| compound | symmetry | functional | calculated band gap [eV] |
|---|---|---|---|
| rhombohedral SnGeSi$_{6}$ | R3, no. 146 | vdW-DF | 0.00 |